Relaxed structures from a DFT study of an adatom of Cl on free-standing monolayer WS2 (2H) under 2% biaxial tension

They can include metastable forms and reference structures, such as a clean host or a free molecule. Learned potentials proposed many of the starting structures, and made any amorphous part.

A slab (ClS72W36, charge -1), relaxed in HSE06:
109
Lattice="19.3326 0 0 -9.6663 16.7425 0 0 0 19" pbc="T T F"
S 0 1.857 6.659
S 3.217 1.857 6.669
S 6.443 1.859 6.67
S 9.667 1.859 6.673
S 12.89 1.859 6.671
S 16.116 1.857 6.67
S -1.61 4.647 6.67
S 1.609 4.648 6.669
S 4.831 4.65 6.67
S 14.502 4.65 6.671
S 8.055 4.65 6.672
S 11.278 4.65 6.673
S -3.221 7.44 6.673
S 0 7.441 6.672
S 3.221 7.441 6.672
S 6.443 7.442 6.672
S 9.667 7.442 6.672
S 12.89 7.441 6.673
S -4.833 10.232 6.672
S -1.611 10.231 6.673
S 1.611 10.232 6.673
S 4.833 10.233 6.672
S 8.055 10.234 6.67
S 11.278 10.233 6.67
S -6.446 13.025 6.669
S -3.222 13.022 6.671
S 0 13.022 6.673
S 3.222 13.022 6.671
S 6.446 13.025 6.67
S 9.666 13.028 6.669
S -8.058 15.814 6.658
S -4.836 15.812 6.67
S -1.612 15.812 6.672
S 1.612 15.812 6.673
S 4.836 15.813 6.67
S 8.057 15.814 6.659
W 0 0 8.205
W 6.441 -0.001 8.207
W 9.666 -0.001 8.209
W 12.891 -0.001 8.208
W -1.601 2.784 8.205
W 1.601 2.784 8.204
W 4.83 2.788 8.204
W 8.054 2.789 8.208
W 11.279 2.789 8.209
W 14.503 2.788 8.205
W -3.22 5.578 8.208
W 0 5.579 8.207
W 3.22 5.578 8.207
W 6.442 5.58 8.207
W 9.666 5.581 8.209
W 12.891 5.58 8.209
W -4.832 8.372 8.209
W -1.61 8.371 8.209
W 1.611 8.371 8.209
W 4.832 8.372 8.208
W 8.055 8.373 8.207
W 11.278 8.373 8.208
W -6.445 11.165 8.207
W -3.222 11.162 8.209
W 0 11.162 8.21
W 3.222 11.162 8.209
W 6.445 11.165 8.207
W 9.667 11.166 8.204
W -8.055 13.964 8.204
W -4.835 13.953 8.206
W -1.612 13.952 8.209
W 1.612 13.952 8.209
W 4.835 13.953 8.207
W 8.056 13.964 8.204
W -6.455 16.737 8.204
W 6.455 16.737 8.204
S 3.214 1.855 9.742
S 6.439 1.859 9.743
S 9.666 1.86 9.745
S 12.893 1.859 9.744
S 16.119 1.855 9.743
S -1.607 4.643 9.744
S 1.608 4.643 9.743
S 4.83 4.647 9.743
S 8.054 4.65 9.744
S 11.279 4.65 9.745
S 14.503 4.647 9.745
S -3.221 7.439 9.746
S 0 7.438 9.745
S 3.221 7.439 9.744
S 6.444 7.441 9.744
S 9.666 7.443 9.744
S 12.889 7.442 9.745
S -4.835 10.234 9.745
S -1.611 10.231 9.746
S 1.612 10.231 9.746
S 4.835 10.233 9.744
S 8.057 10.236 9.743
S 11.276 10.237 9.743
S -6.448 13.029 9.743
S -3.225 13.023 9.745
S 0 13.022 9.746
S 3.225 13.023 9.745
S 6.449 13.029 9.743
S 9.667 13.031 9.742
S -4.841 15.813 9.743
S -1.614 15.812 9.745
S 1.614 15.812 9.745
S 4.841 15.812 9.744
S 0.001 1.844 9.754
S -8.069 15.82 9.754
S 8.07 15.82 9.755
Cl 9.662 16.733 12.342

A slab (ClS72W36, charge +1), relaxed in HSE06:
109
Lattice="19.3326 0 0 -9.6663 16.7425 0 0 0 19" pbc="T T F"
S 3.236 1.862 7.027
S 6.45 1.861 7.022
S 9.666 1.861 7.02
S 12.883 1.861 7.022
S 16.097 1.862 7.027
S -1.619 4.662 7.027
S 1.619 4.662 7.027
S 4.836 4.652 7.028
S 8.056 4.652 7.02
S 11.276 4.652 7.02
S 14.497 4.652 7.028
S -3.225 7.446 7.023
S 0 7.441 7.028
S 3.225 7.446 7.023
S 6.446 7.441 7.02
S 9.666 7.441 7.019
S 12.887 7.441 7.02
S -4.834 10.231 7.02
S -1.611 10.232 7.02
S 1.611 10.232 7.02
S 4.834 10.231 7.02
S 8.056 10.23 7.02
S 11.277 10.23 7.02
S -6.441 13.017 7.023
S -3.222 13.022 7.02
S 0 13.022 7.02
S 3.222 13.022 7.02
S 6.442 13.017 7.022
S 9.666 13.019 7.028
S -8.049 15.8 7.027
S -4.833 15.813 7.028
S -1.61 15.813 7.02
S 1.611 15.813 7.02
S 4.833 15.813 7.028
S 8.049 15.8 7.027
S 0 1.86 7.082
W 3.224 -0.001 8.568
W 6.449 0.001 8.561
W 9.666 0 8.558
W 12.884 0.001 8.561
W 16.109 -0.001 8.568
W 1.663 2.82 8.576
W 4.846 2.788 8.566
W 8.059 2.793 8.559
W 11.274 2.793 8.559
W 14.487 2.788 8.566
W 17.67 2.82 8.576
W -3.226 5.593 8.566
W 0 5.583 8.568
W 3.226 5.593 8.566
W 6.449 5.584 8.56
W 9.666 5.582 8.558
W 12.884 5.584 8.56
W -1.614 8.375 8.561
W 1.614 8.375 8.561
W 4.837 8.373 8.559
W 8.056 8.371 8.558
W 11.277 8.371 8.558
W 14.496 8.373 8.559
W -3.222 11.162 8.558
W 0 11.162 8.558
W 3.222 11.162 8.558
W 6.444 11.158 8.559
W 9.666 11.157 8.56
W 12.888 11.158 8.559
W -8.047 13.943 8.566
W -4.831 13.948 8.561
W 4.831 13.948 8.561
W 8.047 13.943 8.566
W -1.611 13.952 8.558
W 1.611 13.952 8.558
W 9.666 16.683 8.576
S 0 1.861 9.973
S 3.253 1.858 10.11
S 6.458 1.859 10.1
S 9.666 1.86 10.096
S 12.875 1.859 10.1
S 16.08 1.858 10.11
S -1.624 4.678 10.11
S 1.624 4.678 10.11
S 4.843 4.656 10.101
S 8.059 4.653 10.097
S 11.274 4.653 10.097
S 14.49 4.656 10.101
S 0 7.45 10.099
S 6.448 7.443 10.097
S 9.666 7.441 10.096
S 12.885 7.443 10.097
S -3.228 7.454 10.1
S 3.228 7.454 10.1
S -4.833 10.232 10.097
S -1.611 10.235 10.097
S 1.611 10.235 10.097
S 4.833 10.232 10.097
S 8.055 10.228 10.097
S 11.278 10.228 10.097
S -6.436 13.011 10.1
S -3.219 13.02 10.097
S 0 13.022 10.095
S 3.219 13.02 10.097
S 6.436 13.011 10.1
S 9.666 13.011 10.101
S -8.038 15.787 10.11
S -4.826 15.808 10.099
S -1.608 15.811 10.097
S 1.608 15.811 10.097
S 4.826 15.808 10.099
S 8.038 15.787 10.11
Cl 0 1.861 11.981

A slab (ClS72W36, net moment 1 μB), relaxed in HSE06:
109
Lattice="19.3326 0 0 -9.6663 16.7425 0 0 0 19" pbc="T T F"
S -0.014 1.852 6.74
S 3.21 1.852 6.737
S 6.431 1.851 6.737
S 9.652 1.852 6.736
S 12.873 1.851 6.737
S 16.094 1.852 6.737
S -1.626 4.644 6.737
S 1.597 4.644 6.737
S 4.818 4.642 6.738
S 8.041 4.643 6.736
S 11.263 4.643 6.736
S 14.486 4.642 6.738
S -3.237 7.434 6.737
S -0.014 7.433 6.738
S 3.208 7.434 6.737
S 6.43 7.433 6.736
S 9.652 7.433 6.736
S 12.874 7.433 6.736
S -4.847 10.223 6.736
S -1.625 10.224 6.737
S 1.597 10.224 6.737
S 4.819 10.223 6.736
S 8.041 10.223 6.736
S 11.263 10.223 6.736
S -6.458 13.013 6.737
S -3.236 13.014 6.737
S -0.014 13.014 6.737
S 3.207 13.014 6.737
S 6.429 13.013 6.737
S 9.652 13.014 6.738
S -8.068 15.803 6.737
S -4.848 15.804 6.738
S -1.625 15.804 6.737
S 1.596 15.804 6.737
S 4.819 15.804 6.738
S 8.039 15.803 6.737
W 1.605 2.787 8.277
W 4.821 2.781 8.275
W 8.041 2.782 8.274
W 11.262 2.782 8.273
W 14.483 2.781 8.274
W 17.699 2.787 8.277
W -0.014 5.573 8.276
W 3.207 5.575 8.275
W 6.43 5.573 8.274
W 9.652 5.573 8.273
W 12.874 5.573 8.273
W 16.096 5.575 8.274
W -1.626 8.364 8.274
W 1.597 8.364 8.274
W 4.819 8.363 8.274
W 8.041 8.363 8.273
W 11.263 8.363 8.273
W 14.485 8.363 8.273
W -3.236 11.153 8.274
W -0.014 11.153 8.274
W 3.208 11.153 8.274
W 6.43 11.153 8.273
W 9.652 11.153 8.273
W 12.874 11.153 8.273
W -4.847 13.943 8.274
W -1.625 13.944 8.274
W 1.597 13.944 8.274
W 4.818 13.943 8.274
W 8.039 13.943 8.274
W 11.265 13.943 8.274
W -6.458 16.734 8.276
W -3.236 16.734 8.274
W -0.014 16.734 8.274
W 3.207 16.734 8.274
W 6.43 16.734 8.276
W 9.652 16.725 8.277
S -0.015 1.852 9.775
S 3.214 1.851 9.814
S 6.432 1.852 9.811
S 9.652 1.852 9.811
S 12.872 1.852 9.811
S 16.09 1.851 9.814
S -1.628 4.648 9.814
S 1.599 4.648 9.814
S 4.819 4.643 9.811
S 8.041 4.643 9.811
S 11.263 4.643 9.811
S 14.484 4.643 9.811
S -3.237 7.435 9.811
S -0.014 7.434 9.812
S 3.208 7.435 9.811
S 6.43 7.433 9.811
S 9.652 7.433 9.81
S 12.874 7.433 9.811
S -4.848 10.223 9.811
S -1.625 10.224 9.811
S 1.597 10.224 9.811
S 4.819 10.223 9.811
S 8.041 10.223 9.811
S 11.263 10.223 9.811
S -6.457 13.012 9.811
S -3.236 13.013 9.811
S -0.014 13.014 9.811
S 3.207 13.013 9.811
S 6.428 13.012 9.811
S 9.652 13.013 9.811
S -8.066 15.799 9.814
S -4.846 15.803 9.812
S -1.625 15.804 9.811
S 1.596 15.804 9.811
S 4.817 15.803 9.812
S 8.037 15.799 9.814
Cl -0.034 1.84 12.264

A slab (ClS72W36, net moment 1 μB), relaxed in HSE06:
109
Lattice="19.3326 0 0 -9.6663 16.7425 0 0 0 19" pbc="T T F"
S 0 1.86 6.744
S 3.224 1.86 6.742
S 6.445 1.86 6.74
S 9.666 1.86 6.739
S 12.888 1.86 6.74
S 16.109 1.859 6.742
S 14.501 4.65 6.742
S -1.611 4.652 6.742
S 1.612 4.652 6.742
S 4.832 4.65 6.741
S 8.055 4.651 6.738
S 11.278 4.651 6.738
S -3.222 7.441 6.74
S 0 7.44 6.742
S 3.222 7.442 6.74
S 6.444 7.441 6.738
S 9.666 7.441 6.738
S 12.889 7.441 6.738
S -4.833 10.231 6.739
S -1.611 10.231 6.739
S 1.611 10.231 6.739
S 4.833 10.232 6.739
S 8.056 10.232 6.739
S 11.277 10.232 6.739
S -6.443 13.022 6.74
S -3.222 13.022 6.739
S 0 13.022 6.739
S 3.222 13.022 6.739
S 6.444 13.022 6.74
S 9.666 13.023 6.742
S -8.054 15.811 6.742
S -4.834 15.813 6.742
S -1.611 15.812 6.739
S 1.611 15.812 6.739
S 4.834 15.813 6.742
S 8.054 15.811 6.742
W 3.222 0 8.281
W 6.445 0 8.277
W 9.666 0 8.276
W 12.888 0 8.278
W 16.111 0 8.281
W 1.619 2.795 8.281
W 4.835 2.789 8.278
W 8.056 2.791 8.276
W 11.277 2.79 8.276
W 14.498 2.789 8.279
W 17.713 2.795 8.281
W -3.222 5.583 8.279
W 0 5.581 8.281
W 3.222 5.583 8.279
W 6.444 5.581 8.276
W 9.666 5.581 8.275
W 12.888 5.581 8.276
W -4.833 8.371 8.276
W -1.611 8.372 8.277
W 1.612 8.372 8.277
W 4.834 8.372 8.276
W 8.055 8.371 8.275
W 11.278 8.371 8.275
W -6.444 11.161 8.276
W -3.222 11.162 8.276
W 0 11.162 8.276
W 3.222 11.162 8.276
W 6.444 11.161 8.276
W 9.667 11.161 8.276
W -8.053 13.951 8.279
W -4.832 13.951 8.277
W -1.611 13.952 8.276
W 1.611 13.952 8.276
W 4.833 13.951 8.278
W 8.053 13.951 8.279
W 9.667 16.733 8.282
S 0 1.86 9.778
S 3.229 1.86 9.819
S 6.447 1.86 9.815
S 9.666 1.86 9.813
S 12.886 1.86 9.815
S 16.104 1.86 9.819
S -1.613 4.656 9.819
S 1.614 4.656 9.819
S 4.835 4.652 9.815
S 8.056 4.651 9.813
S 11.277 4.651 9.813
S 14.498 4.651 9.815
S -3.223 7.443 9.815
S 0 7.443 9.815
S 3.223 7.444 9.815
S 6.445 7.441 9.813
S 9.666 7.441 9.812
S 12.888 7.441 9.813
S -4.833 10.231 9.813
S -1.611 10.232 9.814
S 1.611 10.232 9.814
S 4.833 10.232 9.813
S 8.056 10.231 9.813
S 11.278 10.231 9.813
S -6.442 13.02 9.815
S -3.221 13.021 9.814
S 0 13.022 9.813
S 3.221 13.021 9.814
S 6.443 13.02 9.815
S 9.667 13.02 9.815
S -8.051 15.807 9.819
S -4.831 15.811 9.815
S -1.61 15.812 9.813
S 1.61 15.812 9.814
S 4.831 15.811 9.816
S 8.052 15.807 9.819
Cl -0.002 1.861 12.262

A slab (ClS72W36, charge -1), relaxed in HSE06:
109
Lattice="19.3326 0 0 -9.6663 16.7425 0 0 0 19" pbc="T T F"
S 3.215 1.847 6.739
S 6.441 1.843 6.735
S 9.666 1.842 6.735
S 12.891 1.843 6.736
S 16.117 1.847 6.739
S 0 1.854 6.732
S -1.602 4.628 6.732
S 1.602 4.628 6.731
S 4.83 4.63 6.73
S 8.054 4.631 6.732
S 11.278 4.631 6.732
S 14.503 4.63 6.731
S -3.217 7.423 6.731
S 0 7.416 6.738
S 3.217 7.423 6.73
S 6.442 7.423 6.73
S 9.666 7.423 6.731
S 12.89 7.423 6.73
S -4.831 10.215 6.732
S -1.609 10.213 6.735
S 1.609 10.213 6.735
S 4.831 10.215 6.732
S 8.054 10.215 6.731
S 11.279 10.215 6.731
S -6.443 13.007 6.732
S -3.221 13.006 6.735
S 0 13.005 6.736
S 3.221 13.006 6.735
S 6.443 13.007 6.732
S 9.666 13.007 6.73
S -8.053 15.8 6.731
S -4.834 15.798 6.736
S -1.611 15.796 6.736
S 1.611 15.796 6.737
S 4.834 15.798 6.736
S 8.053 15.8 6.731
W -1.602 2.779 8.282
W 1.602 2.779 8.282
W 4.83 2.774 8.272
W 8.054 2.773 8.271
W 11.279 2.773 8.271
W 14.503 2.774 8.272
W 0 5.554 8.282
W 3.213 5.558 8.261
W 6.442 5.563 8.266
W 9.666 5.562 8.268
W 12.891 5.563 8.266
W 16.12 5.558 8.261
W -1.61 8.351 8.272
W 1.61 8.351 8.272
W 4.831 8.353 8.266
W 8.054 8.354 8.266
W 11.278 8.354 8.266
W 14.502 8.353 8.266
W -3.221 11.144 8.27
W 0 11.144 8.272
W 3.221 11.144 8.27
W 6.443 11.145 8.268
W 9.666 11.146 8.266
W 12.89 11.145 8.268
W -4.833 13.937 8.27
W -1.611 13.935 8.273
W 1.611 13.935 8.273
W 4.833 13.937 8.271
W 8.055 13.938 8.267
W 11.277 13.938 8.267
W -6.446 16.728 8.272
W -3.223 16.726 8.273
W 0 16.725 8.273
W 3.223 16.726 8.273
W 6.446 16.729 8.272
W 9.666 16.737 8.261
S 3.218 1.846 9.813
S 6.442 1.845 9.808
S 9.666 1.844 9.808
S 12.891 1.845 9.809
S 16.115 1.846 9.814
S 0 1.85 9.827
S -1.605 4.631 9.827
S 1.605 4.631 9.826
S 4.825 4.636 9.804
S 8.053 4.635 9.805
S 11.28 4.635 9.805
S 14.508 4.636 9.805
S -3.22 7.416 9.804
S 0 7.419 9.813
S 3.22 7.416 9.804
S 6.442 7.423 9.802
S 9.666 7.424 9.803
S 12.891 7.423 9.802
S -4.833 10.212 9.805
S -1.611 10.212 9.808
S 1.611 10.212 9.808
S 4.833 10.212 9.805
S 8.055 10.215 9.803
S 11.277 10.215 9.803
S -6.446 13.007 9.805
S -3.223 13.004 9.808
S 0 13.004 9.809
S 3.223 13.004 9.808
S 6.446 13.007 9.805
S 9.666 13.007 9.802
S -8.061 15.801 9.805
S -4.836 15.797 9.808
S -1.612 15.796 9.809
S 1.612 15.796 9.81
S 4.836 15.797 9.809
S 8.061 15.801 9.805
Cl 0.004 3.707 12.27

A slab (ClS72W36, charge +1), relaxed in rev-vdW-DF2:
109
Lattice="19.4202 0 0 -9.7101 16.8184 0 0 0 19" pbc="T T F"
S 0 1.869 7.016
S 3.251 1.868 6.983
S 6.48 1.869 6.981
S 9.71 1.869 6.979
S 12.941 1.869 6.982
S 16.17 1.868 6.984
S -1.625 4.684 6.983
S 1.625 4.684 6.983
S 4.858 4.673 6.985
S 8.093 4.673 6.978
S 11.327 4.673 6.978
S 14.563 4.673 6.986
S -3.24 7.48 6.982
S 0 7.476 6.986
S 3.24 7.48 6.981
S 6.476 7.475 6.978
S 9.71 7.475 6.978
S 12.945 7.475 6.978
S -4.856 10.277 6.979
S -1.619 10.278 6.979
S 1.619 10.279 6.979
S 4.856 10.278 6.979
S 8.093 10.276 6.978
S 11.328 10.276 6.978
S -6.47 13.076 6.981
S -3.236 13.08 6.979
S 0 13.081 6.979
S 3.236 13.08 6.979
S 6.471 13.076 6.981
S 9.71 13.078 6.985
S -8.084 15.872 6.983
S -4.854 15.883 6.985
S -1.617 15.884 6.979
S 1.618 15.884 6.979
S 4.854 15.883 6.986
S 8.084 15.872 6.983
W 3.24 -0.002 8.542
W 6.478 0 8.536
W 9.71 0 8.533
W 12.942 0 8.536
W 16.181 -0.002 8.542
W 1.665 2.83 8.545
W 4.867 2.801 8.539
W 8.096 2.806 8.534
W 11.325 2.806 8.534
W 14.553 2.801 8.54
W 17.755 2.83 8.546
W -3.241 5.617 8.54
W 0 5.609 8.542
W 3.241 5.617 8.539
W 6.478 5.609 8.535
W 9.71 5.607 8.533
W 12.943 5.609 8.535
W -1.621 8.413 8.536
W 1.621 8.413 8.536
W 4.859 8.411 8.534
W 8.093 8.409 8.533
W 11.328 8.409 8.533
W 14.561 8.411 8.534
W -3.237 11.212 8.534
W 0 11.212 8.533
W 3.237 11.212 8.534
W 6.474 11.208 8.534
W 9.71 11.207 8.535
W 12.946 11.208 8.534
W -8.084 14.006 8.539
W -4.853 14.011 8.536
W -1.618 14.015 8.533
W 1.618 14.015 8.533
W 4.853 14.011 8.536
W 8.084 14.006 8.539
W 9.71 16.764 8.546
S 0.001 1.869 9.946
S 3.264 1.867 10.097
S 6.486 1.868 10.091
S 9.71 1.869 10.088
S 12.934 1.868 10.091
S 16.156 1.867 10.098
S -1.63 4.696 10.098
S 1.63 4.696 10.098
S 4.864 4.677 10.091
S 8.095 4.674 10.089
S 11.325 4.674 10.089
S 14.557 4.677 10.091
S -3.242 7.486 10.091
S 0 7.483 10.091
S 3.242 7.486 10.091
S 6.477 7.477 10.089
S 9.71 7.475 10.087
S 12.943 7.477 10.089
S -4.855 10.278 10.088
S -1.618 10.281 10.089
S 1.619 10.281 10.089
S 4.856 10.278 10.088
S 8.092 10.274 10.089
S 11.328 10.274 10.089
S -6.466 13.071 10.091
S -3.234 13.079 10.089
S 0 13.081 10.087
S 3.234 13.079 10.089
S 6.466 13.07 10.091
S 9.71 13.071 10.091
S -8.076 15.861 10.097
S -4.847 15.88 10.09
S -1.615 15.882 10.089
S 1.615 15.882 10.089
S 4.848 15.88 10.091
S 8.077 15.862 10.098
Cl 0.002 1.868 12.022

A slab (ClS72W36, net moment 1 μB), relaxed in rev-vdW-DF2:
109
Lattice="19.4202 0 0 -9.7101 16.8184 0 0 0 19" pbc="T T F"
S 0 1.869 6.722
S 3.24 1.868 6.732
S 6.475 1.868 6.735
S 9.71 1.869 6.735
S 12.945 1.868 6.735
S 16.18 1.868 6.732
S -1.619 4.676 6.732
S 1.619 4.676 6.732
S 4.855 4.672 6.735
S 8.092 4.672 6.735
S 11.328 4.672 6.735
S 14.565 4.672 6.735
S -3.237 7.478 6.735
S 0 7.477 6.735
S 3.237 7.477 6.735
S 6.473 7.475 6.735
S 9.71 7.475 6.735
S 12.947 7.475 6.735
S -4.855 10.278 6.735
S -1.618 10.279 6.735
S 1.618 10.279 6.735
S 4.855 10.278 6.735
S 8.092 10.278 6.735
S 11.328 10.278 6.735
S -6.472 13.08 6.735
S -3.236 13.081 6.735
S 0 13.082 6.736
S 3.236 13.081 6.735
S 6.472 13.08 6.735
S 9.71 13.081 6.735
S -8.089 15.882 6.732
S -4.854 15.884 6.736
S -1.618 15.884 6.735
S 1.618 15.884 6.735
S 4.854 15.884 6.736
S 8.089 15.882 6.732
W 3.237 0.001 8.289
W 6.474 0 8.289
W 9.71 0 8.289
W 12.946 0 8.289
W 16.183 0 8.288
W 1.624 2.807 8.284
W 4.857 2.802 8.288
W 8.092 2.803 8.289
W 11.328 2.804 8.289
W 14.564 2.802 8.288
W 17.797 2.807 8.284
W -3.236 5.609 8.287
W 0 5.607 8.288
W 3.236 5.609 8.288
W 6.473 5.606 8.288
W 9.71 5.606 8.289
W 12.947 5.606 8.288
W -4.855 8.41 8.289
W -1.619 8.411 8.289
W 1.619 8.411 8.289
W 4.855 8.41 8.289
W 8.091 8.409 8.289
W 11.328 8.409 8.289
W -6.473 11.212 8.289
W -3.237 11.213 8.289
W 0 11.213 8.289
W 3.236 11.213 8.289
W 6.473 11.212 8.289
W 9.71 11.213 8.289
W -8.089 14.015 8.288
W -4.855 14.015 8.289
W -1.618 14.016 8.289
W 1.618 14.016 8.289
W 4.854 14.015 8.289
W 8.09 14.015 8.288
W 9.71 16.812 8.284
S 0 1.87 9.788
S 3.239 1.869 9.842
S 6.474 1.869 9.843
S 9.71 1.869 9.843
S 12.946 1.869 9.842
S 16.181 1.869 9.842
S -1.619 4.675 9.842
S 1.619 4.675 9.842
S 4.854 4.672 9.841
S 8.092 4.672 9.843
S 11.329 4.672 9.842
S 14.566 4.672 9.841
S -3.237 7.477 9.842
S 0 7.476 9.842
S 3.237 7.477 9.842
S 6.473 7.475 9.842
S 9.71 7.475 9.842
S 12.947 7.475 9.842
S -4.855 10.278 9.843
S -1.618 10.279 9.843
S 1.618 10.279 9.843
S 4.855 10.278 9.842
S 8.092 10.278 9.842
S 11.328 10.278 9.842
S -6.472 13.08 9.843
S -3.236 13.081 9.843
S 0 13.082 9.843
S 3.236 13.081 9.843
S 6.472 13.08 9.842
S 9.71 13.082 9.842
S -8.09 15.882 9.842
S -4.855 15.884 9.843
S -1.618 15.884 9.843
S 1.618 15.884 9.843
S 4.855 15.884 9.842
S 8.09 15.882 9.842
Cl -0.004 1.878 12.278

A slab (ClS72W36, charge -1), relaxed in rev-vdW-DF2:
109
Lattice="19.4202 0 0 -9.7101 16.8184 0 0 0 19" pbc="T T F"
S -0.009 1.864 6.739
S 3.234 1.865 6.742
S 6.473 1.866 6.744
S 9.711 1.866 6.743
S 12.95 1.865 6.741
S 16.192 1.864 6.739
S -1.618 4.665 6.749
S 1.613 4.672 6.742
S 4.853 4.671 6.743
S 8.092 4.67 6.743
S 11.331 4.671 6.742
S 14.57 4.672 6.742
S -3.234 7.473 6.748
S -0.002 7.473 6.748
S 3.234 7.476 6.744
S 6.472 7.476 6.743
S 9.712 7.476 6.744
S 12.95 7.476 6.745
S -4.854 10.279 6.748
S -1.618 10.278 6.749
S 1.617 10.278 6.748
S 4.853 10.28 6.744
S 8.092 10.28 6.743
S 11.331 10.28 6.745
S -6.474 13.084 6.748
S -3.237 13.081 6.749
S 0 13.081 6.748
S 3.237 13.083 6.747
S 6.471 13.085 6.741
S 9.713 13.085 6.742
S -8.097 15.887 6.749
S -4.858 15.883 6.748
S -1.618 15.882 6.747
S 1.621 15.883 6.746
S 4.861 15.887 6.748
S 8.092 15.894 6.739
W 3.233 0.001 8.3
W 6.472 -0.001 8.299
W 9.711 -0.001 8.298
W 12.951 0 8.298
W 16.193 0.006 8.305
W 19.41 0.006 8.306
W 1.608 2.797 8.287
W 4.852 2.801 8.294
W 8.092 2.801 8.296
W 11.331 2.801 8.294
W 14.575 2.797 8.287
W 17.802 2.792 8.307
W -3.235 5.603 8.3
W -0.002 5.603 8.3
W 3.234 5.605 8.295
W 6.472 5.605 8.295
W 9.711 5.605 8.295
W 12.95 5.605 8.295
W -4.853 8.409 8.3
W -1.618 8.409 8.302
W 1.617 8.409 8.3
W 4.853 8.41 8.297
W 8.092 8.41 8.295
W 11.33 8.41 8.297
W -6.473 11.214 8.3
W -3.236 11.213 8.302
W 0 11.213 8.302
W 3.236 11.214 8.299
W 6.473 11.215 8.294
W 9.71 11.215 8.295
W -8.094 14.019 8.3
W -4.855 14.016 8.301
W -1.618 14.015 8.301
W 1.619 14.016 8.3
W 4.857 14.018 8.299
W 8.092 14.027 8.286
S 3.227 1.871 9.849
S 6.471 1.869 9.85
S 9.713 1.869 9.85
S 12.956 1.87 9.848
S 1.615 4.663 9.849
S 4.852 4.67 9.847
S 8.092 4.671 9.848
S 11.331 4.67 9.847
S 14.568 4.662 9.849
S 6.473 7.475 9.848
S 9.71 7.475 9.848
S 8.092 10.281 9.847
S 6.48 13.088 9.848
S 9.704 13.088 9.848
S -0.009 1.863 9.871
S 16.192 1.863 9.87
S -1.618 4.663 9.858
S -3.236 7.471 9.854
S 0 7.471 9.854
S 3.236 7.472 9.851
S 12.948 7.472 9.851
S -4.856 10.278 9.854
S -1.618 10.278 9.855
S 1.619 10.278 9.853
S 4.857 10.28 9.85
S 11.327 10.28 9.851
S -6.476 13.083 9.854
S -3.237 13.082 9.855
S 0.001 13.082 9.855
S 3.24 13.083 9.853
S -8.099 15.888 9.857
S -4.858 15.886 9.853
S -1.618 15.885 9.853
S 1.622 15.885 9.852
S 4.862 15.888 9.856
S 8.091 15.894 9.87
Cl 17.806 0.936 12.261
